DFT results

formula, space group, system, method, remark, result
"tetragonal HfO2:Sn (P42/nmc, Sn at 6.25% of cations)", -, "zero stress, one Hf30Sn2O64 special quasirandom structure (SQS)", DFT-LDA, the same calculation in r2SCAN+rVV10 missed its lab check; linear only in small fields; functionals disagree widely, mean static permittivity (at fixed strain) 66.0; lowest principal static permittivity (at fixed strain) 23.7; middle principal static permittivity (at fixed strain) 78.6; highest principal static permittivity (at fixed strain) 95.6
InN (indium mononitride), -, "O_N, +1 charge state, 1 × 10²⁰ defects per cm³, at 300 K within the relaxation time approximation, excluding scattering by free carriers", PBEsol (partly with r²SCAN force constants) + T-matrix and Boltzmann transport, the same calculation in r2SCAN missed its lab check on dopants that give free carriers; the defect's scattering is probably a little low; the host's gap nearly or wholly closes in this functional, phonon frequency (below which 50% of the heat is carried) 2.2 THz; phonon mean free path (below which 50% of the heat is carried) 240 nm
bixbyite diindium trioxide, Ia-3, "V_In, In site with 6 O ligands, mean bond length 2.19 Å, net spin moment 2 μB when the charge is +1 and 1 μB when it is 0", r²SCAN, the same atoms are lower as another defect, mass-weighted displacement ΔQ between the charge states (+1/0) 1.19 amu^½ Å; largest displacement of an atom between the charge states (+1/0) 0.05 Å
an isolated pair of neutral Ne and Hf atoms, -, "lowest electronic state found, spin-unrestricted", scalar-relativistic LDA, unlike r2SCAN's, net number of unpaired spins (1.4 Å apart) 2; net number of unpaired spins (1.5 Å apart) 2; net number of unpaired spins (1.6 Å apart) 2
Cl-terminated Ge(111) with one Cl per top-layer Ge atom, -, "etch step (*Ge)3GeCl + Cl(g) → (*Ge)2GeCl2 + *Ge• (Cl• breaking the Ge-Ge back bond), periodic surface cell, 1.25 nm² in area", r²SCAN+rVV10, this method missed its lab check on barriers; a barrierless path may exist; a lower path may exist; its electronic state is in doubt; semilocal DFT tends to lower or remove radicals' barriers; the saddle may be that of another motion, activation barrier (from an intermediate) 0.96 eV; reverse barrier (from an intermediate) 0.76 eV; overall barrier (largest rise from any state to a later one) 0.96 eV
bare Ru(0001), -, "reaction [C4H9S]* + Hf(NO3)4 → NO3* + [C4H9S]Hf(NO3)3 at a full inhibitor layer of butanethiol (bound by BuSH → C4H9S* + ½ H2; 5.7 per nm²), 1.57 nm² cell, gas at 10 Pa", transition-state theory on optB88-vdW//r²SCAN+rVV10, "not checked against measurements; from a constrained structure, not a true saddle; the adsorbed precursor is ionized, so this holds only at about one per cell; the final products' energy is unknown; with estimated vibrations", "log10 of the net rate per site in s⁻¹, ignoring competing reactions (150 °C) -38.9; log10 of the net rate per site in s⁻¹, ignoring competing reactions (250 °C) -31.9; log10 of the net rate per site in s⁻¹, ignoring competing reactions (350 °C) -27.0"
a-InGaZnO4 at a low density of 5.24 g/cm³, -, "O atom (bonded to 3 In; 3.98 Å from the defect) at interstitial H (charge +1; as a hydroxyl; nearest metals Zn at 2.6 Å, Zn at 2.6 Å, In at 2.8 Å, In at 2.9 Å and Ga at 3.2 Å)", HSE06 on r²SCAN geometries, such values missed their lab check; a learned potential made the glass, quadrupole coupling C_Q of ¹⁷O 6.14 MHz
free pair of neutral titanium and platinum atoms, -, lowest-energy electronic state found, scalar-relativistic r²SCAN, -, energy of the next electron configuration found above the lowest (2 Å apart) 0.47 eV
O2 adsorbed on bare In0.5Ga0.5As(110), -, "coverage 0.69 per nm², intact", ωB97M-V//r²SCAN+rVV10, the same calculation in r2SCAN+rVV10 missed its lab check; the alloy is an ordered stand-in; a bond of the surface opens, adsorption energy (negative if bound) -1.18 eV
amorphous Ga-Zn oxide (Ga:Zn = 5:1), -, "Zn atom (neighbours O at 1.93, 1.96, 2.02 and 2.24 Å; nearest metal Ga at 2.89 Å; 4.42 Å from the defect) at an O vacancy holding one H (charge 0; as H on metal; the missing O was bonded to 3 Ga; nearest metals Ga at 1.9 Å, Ga at 1.9 Å, Ga at 2.0 Å, Ga at 3.6 Å and Zn at 3.7 Å)", HSE06 on r²SCAN geometries, not checked against measurements; a learned potential made the glass; the isotropic part lacks core polarization; this form is never the stable one in HSE06, isotropic ⁶⁷Zn hyperfine coupling 15.0 MHz; principal ⁶⁷Zn hyperfine value (smallest in size) 14.2 MHz; principal ⁶⁷Zn hyperfine value (middle in size) 14.3 MHz; principal ⁶⁷Zn hyperfine value (largest in size) 16.6 MHz
gaseous TaCl5(SMe2), -, name: pentachloro(dimethyl sulfide)tantalum, r²SCAN-D4//ωB97X-D3(BJ), not checked against measurements; DFT may falsely share the charge between the ion's pieces, adiabatic ionization energy (the cation is in loosely held pieces) 8.64 eV
B2 AuZn, Pm-3m, -, r²SCAN+SOC, not checked against measurements; the phonons aren't converged; the lattice has imaginary phonons at 295 K in one or more functionals, product ρλ of resistivity and mean free path (constant mean free path) 8.39 ×10⁻¹⁶ Ω m²
A7 elemental phosphorus, R-3m, -, RPBE, "without dispersion, so weakly bound layers or chains may lie too far apart", lattice constant a (hexagonal axes) 3.496 Å; lattice constant c (hexagonal axes) 9.516 Å
amorphous phase of In-Ga-Zn-O with 3:1:2 cation stoichiometry, -, "O atom (bonded to 1 In, 1 Ga and 2 Zn; 2.83 Å from the defect) at interstitial H (charge +1; as a hydroxyl; nearest metals Zn at 2.3 Å, Zn at 2.3 Å, Zn at 2.5 Å, In at 2.6 Å and In at 2.7 Å)", r²SCAN, such values missed their lab check; a learned potential made the glass, quadrupole coupling C_Q of ¹⁷O -3.29 MHz; field-gradient asymmetry η 0.58
alpha-quartz silicon(IV) oxide, P3221, "Ag_i, net spin moment: 1 μB for charge +2, 0 μB for charge +1", DD-r²SCAN, -, transition level above valence band (+2/+1) 1.58 eV; transition level below conduction band (+2/+1) 9.00 eV
breaking of the Si-N bond by F⁻(aq) in silicon nitride modeled as the cluster Si(OH)3-NH2, -, "2 additional explicit H₂O, etchant at 1 mol L⁻¹, associative reaction path", PBE0-D3(BJ)/SMD//B3LYP-D4, "this method missed its lab check; in ωB97M-V/SMD it lies below a neighboring minimum, so is no barrier from that side", "Gibbs energy of the third transition state relative to the separated reactants (H transfer, 25 °C) 16.6 kJ/mol"
gas-phase reaction Si(iPr)(OMe)3 → SiH(OMe)3 + propene, -, -, PBE0-D3(BJ), not checked against measurements, reaction enthalpy at 298 K 132.4 kJ/mol; reaction entropy at 298 K and 1 bar 180 J/(mol K)
Sn–O bond cleavage in Sn(OH)3-OSn(OH)3 (SnO2 cluster model) by two HF molecules in aqueous solution, -, "via initial addition of the incoming ligand to the metal, 1 M etchant as a preformed complex, 3 added explicit waters", ωB97M-V/C-PCM//B3LYP-D4, "this method missed its lab check; includes the metal's uptake of water; the metal may hold too few waters; forms with a further bridge, which can be much lower, were left out", Gibbs energy of the product complex relative to the separated reactants (25 °C) -124.4 kJ/mol
a bilayer of WSSe (Se-W-S from the bottom) on MoSe2 midway between AbA BcB and AbA CaC stacking, -, "sites lettered from the bottom, anions in capitals, strained to a common lattice", DFT-LDA, not checked against measurements, energy relative to AbA BcB stacking 16.78 meV per unit cell; interlayer spacing between the facing atomic planes 3.234 Å; electrostatic potential step (vacuum above minus below) -652.5 mV
Ge-Ge bond oxidation by aqueous H2O2 in wet etching of germanium (modeled as a GeH2(GeH3)-GeH3 cluster), -, "etchant conc. 1 M, single-step oxidation, 3 added explicit H₂O", LC-ωPBE-D3(BJ)/SMD//B3LYP-D4, "this method missed its lab check; the change with temperature is unreliable; B3LYP-D4 and ωB97M-V disagree, so the saddle may be misplaced; ωB97M-V's barriers for Ge and SiGe are far above those from measured etch rates", "log10 of the Eyring rate per bond in s⁻¹ (80 °C, 1 mol/L of etchant) -19.5"
the gas-phase dissociative ionization e⁻ + Ge2H6 → GeH2(GeH3)⁺ + H + 2 e⁻, -, -, PBE0-D3(BJ)//ωB97X-D3(BJ), not checked against measurements, thermochemical threshold energy at 0 K 10.82 eV
gaseous MoO2Cl2(py), -, name: dichlorodioxo(pyridine)molybdenum, ωB97X-D3(BJ), -, zero-point energy 2.775 eV
the gas-phase dissociative electron attachment e⁻ + AsCl2(OEt) → AsCl(OEt)⁻ + Cl, -, -, B2GP-PLYP-D3(BJ)//ωB97X-D3(BJ), not checked against measurements, thermochemical threshold energy at 0 K 2.07 eV
fluorinated (-111) facet of m-HfO2 (θ_F = 18.3 nm⁻²), -, "surface F atom (bonded to Hf, and to In of the adsorbate; 0.1 Å above the adsorbate-free surface's top heavy atom; one of 2 alike) beside reacted InMe3 (split into C2H6In (on F) and CH3 (on Hf)), adsorbed at a surface density of 0.76 × 10¹⁴ per cm²", HSE06 ΔSCF on r²SCAN+rVV10 geometries, "its lab check passed, but had no case like this; the surface is metastable, as it has a lower form; other products may be lower", "core-level F 1s binding energy (from the vacuum level of the adsorbate-free surface, calibrated to one measured line) 692.06 eV"